PBE+D3(BJ) gives Mg<sub>3</sub>ZnF<sub>8</sub> in Immm (remark: doubtful: it includes the strain energy of another functional's geometry) an enthalpy of mixing ΔH<sub>mix</sub> from the P42/mnm end members MgF<sub>2</sub> and ZnF<sub>2</sub> of 4.903 meV/atom.